{"compound": "perovskite CaTiO3 with 2 Y for Ti and 1 O vacancy in 8 formula units", "system": "lowest arrangement found, stress-free, space group P1, pseudocubic axes a ≤ b ≤ c", "method": "DFT-PBEsol", "remark": "not checked against measurements; includes local shifts around the defects", "mean Ti polar displacement along the a axis [angstrom]": 0.020, "average b-axis polar displacement of titanium atoms [angstrom]": 0.093, "mean Ti polar displacement along the c axis [angstrom]": 0.096}
{"compound": "rutile-structured TiO₂ with Ti-site Hf substitution (1 in 8 f.u.)", "system": "coherent (110) epilayer on MoO₂ substrate, SG Cm, ideal rutile crystal axes (a ≤ b)", "method": "r2SCAN+rVV10", "remark": "not checked against measurements; for one orientation of the dopants; undoped rutile TiO2 comes out much too soft; includes local shifts around the defects", "mean Ti polar displacement along the a axis [angstrom]": 0.032, "average b-axis polar displacement of titanium atoms [angstrom]": 0.032, "mean Ti polar displacement along the c axis [angstrom]": 0.001}
{"compound": "(Ba + Ta)-doped rutile TiO₂ (16-f.u. cell, Ti sites substituted with 1 Ba and 2 Ta)", "system": "space group P1, lowest-energy configuration sampled, fully relaxed at zero pressure, a ≤ b in the parent rutile frame", "method": "r2SCAN+rVV10", "remark": "not checked against measurements; the rutile cell is partly reconstructed; the rutile cell can't hold a distortion that may lower it; undoped rutile TiO2 comes out much too soft; includes local shifts around the defects", "mean Ti polar displacement along the a axis [angstrom]": 0.098, "average b-axis polar displacement of titanium atoms [angstrom]": 0.080, "mean Ti polar displacement along the c axis [angstrom]": 0.039}
{"compound": "perovskite (SrTiO₃)_8 cell with Sc occupying 1 and Ta occupying 1 of the Ti positions", "system": "stress-free P1 cell, most stable ordering found, pseudocubic frame with a ≤ b ≤ c", "method": "r2SCAN+rVV10", "remark": "not checked against measurements; functionals give different space groups; omits the quantum motion that keeps real SrTiO3 non-polar; includes local shifts around the defects", "mean Ti polar displacement along the a axis [angstrom]": 0.025, "average b-axis polar displacement of titanium atoms [angstrom]": 0.021, "mean Ti polar displacement along the c axis [angstrom]": 0.088}
{"compound": "perovskite-phase SrTiO₃ with 1 titanium substituted for strontium and 1 strontium vacancy for every 4 formula units", "system": "stress-free P1 cell, most stable ordering found, pseudocubic frame with a ≤ b ≤ c", "method": "r2SCAN+rVV10", "remark": "not checked against measurements; omits the quantum motion that keeps real SrTiO3 non-polar; includes local shifts around the defects", "mean Ti polar displacement along the a axis [angstrom]": 0.116, "average b-axis polar displacement of titanium atoms [angstrom]": 0.088, "mean Ti polar displacement along the c axis [angstrom]": 0.495, "P_ion (formal charges) [μC/cm²]": 75.3}
{"compound": "TiO₂ in the rutile structure with Mg on 1 of the Ti sites and H on 2 of the interstitial sites in 8 formula units", "system": "energetically most favorable arrangement found, stress-free monoclinic cell (Cm), referred to ideal rutile axes with a ≤ b", "method": "DFT-PBEsol", "remark": "not checked against measurements; undoped rutile TiO2 comes out much too soft; includes local shifts around the defects", "mean Ti polar displacement along the a axis [angstrom]": 0.088, "average b-axis polar displacement of titanium atoms [angstrom]": 0.046, "mean Ti polar displacement along the c axis [angstrom]": 0.000, "P_ion (formal charges) [μC/cm²]": 14.2}
{"compound": "anatase cell of 16 TiO₂ units with 1 Al and 1 Ta occupying Ti positions", "system": "most stable configuration found, fully relaxed cell, orthorhombic Pmm2, parent anatase axes with a ≤ b", "method": "DFT (LDA)", "remark": "not checked against measurements; includes local shifts around the defects", "mean Ti polar displacement along the a axis [angstrom]": 0.000, "average b-axis polar displacement of titanium atoms [angstrom]": 0.000, "mean Ti polar displacement along the c axis [angstrom]": 0.004, "P_ion (formal charges) [μC/cm²]": 0.6}
{"compound": "Ruddlesden-Popper phase Ba₃Ti₂O₇", "system": "(001) film at 0% biaxial strain, space group Fmm2, the ideal Ruddlesden-Popper cell's axes a ≤ b", "method": "DFT (LDA)", "remark": "not checked against measurements; functionals disagree on how polar it is", "mean Ti polar displacement along the a axis [angstrom]": 0.039, "average b-axis polar displacement of titanium atoms [angstrom]": 0.039, "mean Ti polar displacement along the c axis [angstrom]": 0.000}
{"compound": "perovskite (SrTiO₃)_8 cell with Mg occupying 1 and Nb occupying 2 of the Ti positions", "system": "stress-free P1 cell, most stable ordering found, pseudocubic frame with a ≤ b ≤ c", "method": "DFT-PBEsol", "remark": "not checked against measurements; its symmetry isn't settled; omits the quantum motion that keeps real SrTiO3 non-polar; includes local shifts around the defects", "mean Ti polar displacement along the a axis [angstrom]": 0.026, "average b-axis polar displacement of titanium atoms [angstrom]": 0.035, "mean Ti polar displacement along the c axis [angstrom]": 0.052}
{"compound": "layered perovskite Sr₂TiO₄ (Ruddlesden-Popper) with 2 La in place of Sr and 2 Sc in place of Ti for every 4 formula units", "system": "lowest arrangement found, stress-free, space group Pc, the ideal Ruddlesden-Popper cell's axes a ≤ b", "method": "DFT (LDA)", "remark": "not checked against measurements; includes local shifts around the defects", "mean Ti polar displacement along the a axis [angstrom]": 0.014, "average b-axis polar displacement of titanium atoms [angstrom]": 0.014, "mean Ti polar displacement along the c axis [angstrom]": 0.075, "P_ion (formal charges) [μC/cm²]": 6.0}
{"compound": "(111) SrTiO₃/BaTiO₃ perovskite SL", "system": "2 and 2 cation planes in turn, stress-free, space group Cm, pseudocubic axes a ≤ b ≤ c", "method": "r2SCAN+rVV10", "remark": "not checked against measurements; omits the quantum motion that keeps real SrTiO3 non-polar", "mean Ti polar displacement along the a axis [angstrom]": 0.073, "average b-axis polar displacement of titanium atoms [angstrom]": 0.074, "mean Ti polar displacement along the c axis [angstrom]": 0.083}
{"compound": "anatase-phase TiO₂ with 1 Ti replaced by B and 1 O replaced by F in a cell of 8 formula units", "system": "most stable arrangement identified, P1 cell fully relaxed at 0 GPa, ideal anatase axis convention with a ≤ b", "method": "r2SCAN+rVV10", "remark": "not checked against measurements; includes local shifts around the defects", "mean Ti polar displacement along the a axis [angstrom]": 0.007, "average b-axis polar displacement of titanium atoms [angstrom]": 0.012, "mean Ti polar displacement along the c axis [angstrom]": 0.038}
{"compound": "Ruddlesden-Popper Sr2TiO4 with 2 La for Sr and 2 Na for Sr in 4 formula units", "system": "lowest arrangement found, stress-free, space group Cmm2, the ideal Ruddlesden-Popper cell's axes a ≤ b", "method": "DFT-PBEsol", "remark": "not checked against measurements; includes local shifts around the defects", "mean Ti polar displacement along the a axis [angstrom]": 0.000, "average b-axis polar displacement of titanium atoms [angstrom]": 0.000, "mean Ti polar displacement along the c axis [angstrom]": 0.092, "P_ion (formal charges) [μC/cm²]": 7.1}
{"compound": "rutile TiO2 with 2 Y for Ti and 2 interstitial Li in 8 formula units", "system": "lowest arrangement found, stress-free, space group Ima2, the ideal rutile cell's axes a ≤ b", "method": "r2SCAN+rVV10", "remark": "not checked against measurements; functionals disagree on how polar it is; undoped rutile TiO2 comes out much too soft; includes local shifts around the defects", "mean Ti polar displacement along the a axis [angstrom]": 0.000, "average b-axis polar displacement of titanium atoms [angstrom]": 0.000, "mean Ti polar displacement along the c axis [angstrom]": 0.108}
{"compound": "perovskite-phase SrTiO₃ with Ba occupying 4 of the Sr sites in 8 formula units", "system": "one quasi-random cell, (001) film at -1% biaxial strain, space group P42mc, pseudocubic axes a ≤ b", "method": "DFT-PBEsol", "remark": "not checked against measurements; for one orientation of the dopants; omits the quantum motion that keeps real SrTiO3 non-polar; includes local shifts around the defects", "mean Ti polar displacement along the a axis [angstrom]": 0.000, "average b-axis polar displacement of titanium atoms [angstrom]": 0.000, "mean Ti polar displacement along the c axis [angstrom]": 0.141}
{"compound": "rutile TiO2 with 1 Sb for Ti and 1 N for O in 8 formula units", "system": "lowest arrangement found, stress-free, space group Imm2, the ideal rutile cell's axes a ≤ b", "method": "DFT (LDA)", "remark": "not checked against measurements; functionals disagree on how polar it is; undoped rutile TiO2 comes out much too soft; includes local shifts around the defects", "mean Ti polar displacement along the a axis [angstrom]": 0.001, "average b-axis polar displacement of titanium atoms [angstrom]": 0.001, "mean Ti polar displacement along the c axis [angstrom]": 0.000, "P_ion (formal charges) [μC/cm²]": 0.3}